Computed values

Q: What does r²SCAN give for the (110) surface of Sr2CaAu (space group Pnma) (9.4 Å film)?
A: The electron work function is 2.63 eV.

Task: estimate the r²SCAN result for HfCu2(110) (space group I4/mmm, No. 139) (d_slab = 9.2 Å).
Answer: computed energy gap 0.00 eV

Q: What does r²SCAN give for the (110) surface of Fe4GaAl5 (space group P4/mmm) (4.1 Å film)?
A: The net magnetic moment μ is 0.95 Bohr magnetons per atom.

Task: estimate the HSE06 result for HfVAu4(110) (space group P4/mmm, No. 123) (d_slab = 7.4 Å) (remark: doubtful).
Answer: electron work function 4.50 eV